Sn2Ge2BSi7 (#1), pair in the middle configuration
functional: DFT (r2SCAN)
d_min(B–B): 3.558 Å

K8BC7 (#21), near configuration
functional: hybrid DFT (HSE06)
d_min(B–B): 1.553 Å